Simulation summary

We ran HSE on a two-dimensional crystal of ZrSSe (bilayer, 0° twist, Se atop Se) and found that its calculated smallest direct gap is 1.954 eV.
We ran DFT-LDA on a two-dimensional crystal of SnS$_{2}$ (2L, θ = 180°, S aligned over a deeper S atom) and found that its calculated smallest direct gap is 1.573 eV.
We ran DFT-LDA on a sheet of BiSbTe3 (two layers, turned 180°, Te over Te) and found that its calculated smallest direct gap is 0.770 eV.
When a two-dimensional crystal of PbI$_{2}$ (2L, θ = 180°, I aligned over a deeper I atom) is calculated with HSEsol, the calculated smallest direct gap is 3.144 eV.
We ran HSE on a two-dimensional crystal of Ga$_{2}$TeSe (two monolayers in the same orientation, tellurium above gallium) and found that its calculated smallest direct gap is 1.700 eV.
We ran GGA-PBE on a two-dimensional crystal of WSe$_{2}$ (bilayer, 0° twist, Se atop Se) and found that its calculated smallest direct gap is 1.617 eV.
When a sheet of Ge2SbScSe5 is calculated with DFT-LDA, the calculated smallest direct gap is 0.683 eV.
When a two-dimensional crystal of InGaSSe (two monolayers in the same orientation, selenium above gallium) is calculated with HSE06@PBE, the calculated smallest direct gap is 1.950 eV.
When a two-dimensional crystal of In$_{2}$TeSe (2L, θ = 180°, Se atop Te) is calculated with r²SCAN, the calculated smallest direct gap is 1.225 eV.
When a two-dimensional crystal of MoTe$_{2}$ (bilayer, 0° twist, Te atop Te) is calculated with GGA-PBEsol, the calculated smallest direct gap is 1.113 eV.
When a two-dimensional crystal of Bi$_{2}$SeTe$_{2}$ (two monolayers in the same orientation, tellurium above bismuth) is calculated with DFT-LDA, the calculated smallest direct gap is 0.647 eV.
When a sheet of PbSb2Te4 (two layers, parallel, Te over Sb) is calculated with GGA-PBE, the calculated smallest direct gap is 0.501 eV.
When a two-dimensional crystal of CaCl$_{2}$ (bilayer, one layer rotated by 180°, Cl directly above Cl) is calculated with HSE06@PBE, the calculated smallest direct gap is 7.352 eV.
We ran HSE06@PBE on a two-dimensional crystal of Bi$_{2}$Se$_{2}$Te (bilayer, 0° twist, Se atop Se) and found that its calculated smallest direct gap is 1.691 eV.
When a sheet of InGaS2 (two layers, parallel, S over S) is calculated with DFT-LDA, the calculated smallest direct gap is 1.487 eV.
We ran HSEsol on a two-dimensional crystal of BiSbSe$_{2}$Te (2L, θ = 180°, Se atop Sb) and found that its calculated smallest direct gap is 0.944 eV.
We ran HSE06@PBE on a two-dimensional crystal of GaTe (bilayer, one layer rotated by 180°, Te directly above Te) and found that its calculated smallest direct gap is 2.165 eV.
When a two-dimensional crystal of WSeTe (parallel-stacked bilayer with Te in the hollow position) is calculated with r2SCAN+rVV10, the calculated smallest direct gap is 1.047 eV.
We ran PBE+D3 on a sheet of SnZnSe2 (two layers, parallel, Se over Se) and found that its calculated smallest direct gap is 0.665 eV.
We ran DFT-LDA on a two-dimensional crystal of Bi$_{2}$Te$_{3}$ (two monolayers in the same orientation, tellurium above bismuth) and found that its calculated smallest direct gap is 0.710 eV.
We ran r2SCAN+D4 on a two-dimensional crystal of InGaTe$_{2}$ (parallel-stacked bilayer with Te in the hollow position) and found that its calculated smallest direct gap is 1.282 eV.
We ran DFT-LDA on a two-dimensional crystal of Ga$_{2}$SeS (two monolayers in the same orientation, selenium above gallium) and found that its calculated smallest direct gap is 1.725 eV.
When a sheet of GeC (two layers, turned 180°, C over Ge) is calculated with revTPSS, the calculated smallest direct gap is 2.213 eV.
We ran HSEsol on a sheet of InScSTe2 (two layers, parallel, S over In) and found that its calculated smallest direct gap is 1.527 eV.
When a two-dimensional crystal of InSbSe$_{2}$Te (2L, θ = 180°, Te atop Se) is calculated with PBE+D3(BJ) (remark: doubtful: the gap is so narrow that the bands may be crossed or inverted), the calculated smallest direct gap is 0.615 eV.
When a sheet of Sb2Te3 (two layers, turned 180°, Te over Te) is calculated with DFT-LDA, the calculated smallest direct gap is 0.667 eV.
When a two-dimensional crystal of GeSe (two monolayers in the same orientation, germanium above selenium) is calculated with HSE06@PBE, the calculated smallest direct gap is 2.543 eV.
We ran HSE on a two-dimensional crystal of Ge$_{2}$SbBiSe$_{5}$ (2L, θ = 180°, Se aligned over a deeper Se atom) and found that its calculated smallest direct gap is 0.713 eV.
We ran HSEsol on a sheet of GeSb2STe3 and found that its calculated smallest direct gap is 0.716 eV.
When a two-dimensional crystal of GaSe (double layer, 180° relative rotation, Se facing a hollow of the other layer) is calculated with LAK, the calculated smallest direct gap is 2.320 eV.
When a two-dimensional crystal of SnSSe is calculated with r2SCAN+D3(BJ), the calculated smallest direct gap is 1.759 eV.
When a sheet of SSb₂SeTe (parallel-stacked bilayer, Te on top of Se) is calculated with PBE+D3(BJ), the calculated smallest direct gap is 0.428 eV.